Computed values

Q: What does r2SCAN meta-GGA give for the (110) surface of RuPdGa2 (Fm-3m) (10.7 Å film)?
A: The E_surf is 1.21 J/m^2.